{"formula": "Sr3SnGe2F18", "sg": "R32", "xc": "BLYP+D3(BJ)", "remark": "doubtful: it includes the strain energy of another functional's geometry", "ΔEf [eV/atom]": -3.1}
{"formula": "TaRu6Ga5", "sg": "Cmmm", "xc": "DFT (PBEsol)", "ΔEf [eV/atom]": -0.4}
{"formula": "AmP", "sg": "Fm-3m", "xc": "SCAN+rVV10", "remark": "doubtful: it includes the strain energy of another functional's geometry", "ΔEf [eV/atom]": -1.4}
{"formula": "Al3In3PAs5", "sg": "P1", "xc": "PET-OMAD-S+D3(BJ) (machine-learned potential)", "ΔEf [eV/atom]": -0.2}
{"formula": "ZrTiS2Se2", "sg": "P2/m", "case": "sheet, 1 layer", "xc": "DFT-LDA", "ΔEf [eV/atom]": -1.4}
{"formula": "GeSeTe", "sg": "P2_1/m", "case": "sheet, 1-layer-thick film", "xc": "HSE06 hybrid DFT", "remark": "doubtful: it includes the strain energy of another functional's geometry", "ΔEf [eV/atom]": -0.1}
{"formula": "Ga6Se5S", "sg": "Cm", "xc": "SevenNet-l3i5+D3(BJ) (machine-learned potential)", "ΔEf [eV/atom]": -0.6}
{"formula": "TiRh4Al5", "sg": "P4/mmm", "xc": "r2SCAN+SOC", "remark": "doubtful: it includes the strain energy of another functional's geometry", "ΔEf [eV/atom]": -1.0}
{"formula": "HfNbCSn", "sg": "P6_3mc", "xc": "DFT-LDA", "remark": "doubtful: it includes the strain energy of another functional's geometry", "ΔEf [eV/atom]": -0.7}
{"formula": "La3AgO6", "sg": "P2/m", "xc": "DFT (PBEsol)", "ΔEf [eV/atom]": -2.7}
{"formula": "Ca3Zn2Ga", "sg": "P-3m1", "xc": "BEEF-vdW", "remark": "doubtful: it includes the strain energy of another functional's geometry", "ΔEf [eV/atom]": -0.3}
{"formula": "TaMo3C2N2", "sg": "P-6m2", "xc": "r2SCAN+SOC", "ΔEf [eV/atom]": -0.5}
{"formula": "Fr3YLu2S6", "sg": "C2/m", "xc": "HSE06 hybrid DFT", "ΔEf [eV/atom]": -2.0}
{"formula": "Mn4Co3Ni", "sg": "I4/mmm", "xc": "HSE06 hybrid DFT", "remark": "doubtful: it includes the strain energy of another functional's geometry", "ΔEf [eV/atom]": -0.1}
{"formula": "Fe2Co2PtNi", "sg": "P-3m1", "xc": "PET-OMat-S (machine-learned potential)", "ΔEf [eV/atom]": -0.1}
{"formula": "Cs2SnBr4I2", "sg": "I4/mmm", "xc": "rSCAN", "remark": "doubtful: it includes the strain energy of another functional's geometry", "ΔEf [eV/atom]": -1.4}
{"formula": "Ti4FeNi", "sg": "Cmmm", "xc": "HSE06 hybrid DFT", "remark": "doubtful: it includes the strain energy of another functional's geometry", "ΔEf [eV/atom]": -0.1}
{"formula": "MgZnCd3STe4", "sg": "Cc", "xc": "vdW-DF2", "remark": "doubtful: it includes the strain energy of another functional's geometry", "ΔEf [eV/atom]": -0.6}
{"formula": "Y3Sn4", "sg": "Cmcm", "xc": "DFT-LDA", "remark": "doubtful: it includes the strain energy of another functional's geometry", "ΔEf [eV/atom]": -0.8}
{"formula": "BaCa2MgSi2O8", "sg": "P-3", "xc": "r2SCAN meta-GGA", "ΔEf [eV/atom]": -3.3}
{"formula": "OsSbTe", "sg": "P21/c", "xc": "DFT (PBEsol)", "remark": "doubtful: two programs disagree under PBEsol", "ΔEf [eV/atom]": -0.1}
{"formula": "Yb3AgHg2Ge3", "sg": "Amm2", "xc": "MACE-MPA-0 (machine-learned potential)", "ΔEf [eV/atom]": -0.5}
{"formula": "KInBr3", "sg": "R3", "xc": "DFT-LDA", "remark": "doubtful: it includes the strain energy of another functional's geometry", "ΔEf [eV/atom]": -1.4}
{"formula": "Sr3MgCd3La", "sg": "I4/mmm", "xc": "PET-MAD-S 1.6 (machine-learned potential)", "ΔEf [eV/atom]": -0.3}
{"formula": "Nb6Se3S", "sg": "Amm2", "xc": "MS-B86bl", "remark": "doubtful: it includes the strain energy of another functional's geometry", "ΔEf [eV/atom]": -0.6}
{"formula": "LaRh2Si2N", "sg": "I4/mmm", "xc": "SOGGA", "remark": "doubtful: it includes the strain energy of another functional's geometry", "ΔEf [eV/atom]": -1.2}
{"formula": "Sc6AsP2Sb2Bi", "sg": "C2/m", "xc": "rMS-RPBEl", "remark": "doubtful: it includes the strain energy of another functional's geometry", "ΔEf [eV/atom]": -1.2}
{"formula": "Ga2BP3", "sg": "Cm", "xc": "PET-OMat-S (machine-learned potential)", "ΔEf [eV/atom]": -0.3}
{"formula": "Ta2NbB4", "sg": "P1", "xc": "r2SCAN+rVV10", "remark": "doubtful: it includes the strain energy of another functional's geometry", "ΔEf [eV/atom]": -0.9}
{"formula": "Ti2PdS6", "sg": "P-1", "xc": "PET-OMAD-S+D3(BJ) (machine-learned potential)", "ΔEf [eV/atom]": -1.0}
{"formula": "Sr3Ca5", "sg": "Cmmm", "xc": "HSE06 hybrid DFT", "ΔEf [eV/atom]": 0.0}
{"formula": "TaNb2", "sg": "I4/mmm", "xc": "rev-vdW-DF2", "remark": "doubtful: it includes the strain energy of another functional's geometry", "ΔEf [eV/atom]": 0.0}